Calculated properties

With DD-PBE0 on HSE06 geometries, we obtain for a defect pair of a La dopant on an Al site and a La dopant on an Al site in α-Al₂O₃ (space group R-3c) (q = +1, S = 1/2, approximately C1 symmetry) a net spin on all the Al atoms of -0.01 electrons, a net spin on all the La atoms of 0.02 electrons and a net spin on all the O atoms of 0.99 electrons.

Calculations on a K dopant on an Al site in w-AlN (spin-3/2 defect with charge +1 in a roughly C_3v configuration) with DD-PBE0 on HSE06 geometries (remark: a state with opposed spins is lower; the ground state is unsure) yield a net spin on all the Al atoms of 0.01 electrons, a net spin on all the K atoms of 0.13 electrons and a net spin on all the N atoms of 2.86 electrons.

With HSE, we obtain for a defect pair of Si on the Hf site and an Al dopant on a Si site in hafnon (HfSiO₄) (q = 0, S = 1/2, approximately C1 symmetry) (remark: a lower, rearranged state exists) a net spin on all the Al atoms of 0.00 electrons, a net spin on all the Hf atoms of 0.00 electrons, a net spin on all the O atoms of 1.02 electrons and a net spin on all the Si atoms of -0.01 electrons.

With PBEsol on HSE06 geometries, we obtain for a defect pair of N on the O site and an Al dopant on a Si site in sinoite (Si₂N₂O) (0 charge state, S = 1, near-C1 symmetry) a net spin on all the Al atoms of 0.00 electrons, a net spin on all the N atoms of 1.93 electrons, a net spin on all the O atoms of 0.04 electrons and a net spin on all the Si atoms of 0.03 electrons.

Calculations on a defect pair of a Ge dopant on a Si site and an Al dopant on a Si site in 4H-SiC (space group P6₃mc) (4H polytype, q = 0, S = 1/2, Si(h)–Si(h) sites, near-C1 symmetry) with PBEsol on HSE06 geometries (remark: probably depends on the cell's size) yield a net spin on all the Al atoms of 0.02 electrons, a net spin on all the C atoms of 0.91 electrons, a net spin on all the Ge atoms of 0.01 electrons and a net spin on all the Si atoms of 0.07 electrons.

Calculations on Al on Ge's site next to Al on Ge's site in alpha-quartz GeO2 (space group P3121) (charge -1, spin 1/2, about C1 symmetry) with r2SCAN on HSE06 geometries yield a net spin on all the Al atoms of -0.02 electrons, a net spin on all the Ge atoms of 0.00 electrons and a net spin on all the O atoms of 1.02 electrons.

Calculations on Al on Hf's site next to Ta on Hf's site in monoclinic HfO2 (space group P21/c) (charge -1, spin 1/2, about C1 symmetry) with PBEsol on HSE06 geometries yield a net spin on all the Al atoms of 0.00 electrons, a net spin on all the Hf atoms of 0.18 electrons, a net spin on all the O atoms of 0.29 electrons and a net spin on all the Ta atoms of 0.53 electrons.

With PBEsol on HSE06 geometries, we obtain for a defect pair of a missing N atom and an Al dopant on a B site in h-BN (charge state 0, total spin S = 1/2, near-C2 symmetry, experimental lattice constants) a net spin on all the Al atoms of 0.14 electrons, a net spin on all the B atoms of 0.72 electrons and a net spin on all the N atoms of 0.15 electrons.

Calculations on a defect pair of a W dopant on a Hf site and an Al dopant on a Zr site in ordered Hf₀.₅Zr₀.₅O₂ (space group Pc) (ferroelectric orthorhombic phase with alternating (001) planes of Hf and Zr, q = +2, S = 1/2, near-C1 symmetry) with HSE yield a net spin on all the Al atoms of -0.01 electrons, a net spin on all the Hf atoms of -0.01 electrons, a net spin on all the O atoms of 1.03 electrons, a net spin on all the W atoms of 0.00 electrons and a net spin on all the Zr atoms of -0.01 electrons.

With HSE, we obtain for a defect pair of a substitutional N atom and a substitutional Al atom in diamond (C) (spin-1/2 center with charge -1, near-Cs symmetry) a net spin on all the Al atoms of 0.00 electrons, a net spin on all the C atoms of 0.79 electrons and a net spin on all the N atoms of 0.21 electrons.

Calculations on a defect pair of interstitial Li and an Al dopant on a Si site in low quartz (SiO₂) (q = +1, S = 1/2, approximately C1 symmetry) with DD-PBE0 on HSE06 geometries (remark: HSE06, which gave the structure, may spread the hole too far) yield a net spin on all the Al atoms of -0.01 electrons, a net spin on all the Li atoms of 0.00 electrons, a net spin on all the O atoms of 1.02 electrons and a net spin on all the Si atoms of -0.01 electrons.

Calculations on a defect pair of a F dopant on an O site and an Al dopant on a Zr site in monoclinic ZrO₂ (net charge +1, electron spin 1/2, host O site with 3 bonds to Zr averaging 2.09 Å, symmetry close to C1) with HSE (remark: a lower, rearranged state exists) yield a net spin on all the Al atoms of 0.00 electrons, a net spin on all the F atoms of 0.00 electrons, a net spin on all the O atoms of 1.03 electrons and a net spin on all the Zr atoms of -0.03 electrons.